{"compound": "amorphous InGaZnO4 with no terminating surface groups", "system": "reaction N2H4 → NHNH2* + H* (dissociative adsorption), calculated in a cell of 1.16 square nanometers", "method": "r2SCAN+rVV10", "remark": "one patch of a glass that a learned potential made; charges from the smooth valence density", "combined Bader charge of the gas-phase-derived atoms at the saddle point [e]": 0.12, "q_Bader of the atoms that came from the gas, with the products adsorbed [e]": 0.16}